| formula | space group | case | method | remark | E_f [eV/atom] |
|---|---|---|---|---|---|
| C14 Ni₃W₂Si | - | - | DFT-PBE | - | -0.30 |
| ScGe₂SbTe₅ | P3m1, trigonal | - | MS2 | doubtful: it includes the strain energy of another functional's geometry | -0.41 |
| Nb₂CS₂ | R3̄m, rhombohedral | 2D sheet, number of layers: 1 | optB88-vdW | doubtful: it includes the strain energy of another functional's geometry | -1.06 |
| Ga₂In₄AsP₂Sb₃ | P1, triclinic | - | rSCAN | doubtful: it includes the strain energy of another functional's geometry | -0.29 |